* a-Ti0.50(Si,Ge)0.50/Si0.5Ge0.5 contact sample no. 10 with P_Ge at film site no. 11 (6 Ti + 2 Si coordination): HSE06 (VASP, unrelaxed, k points: 2) E_seg relative to the bulk -1.45 eV, change in n-type Schottky barrier height -0.004 eV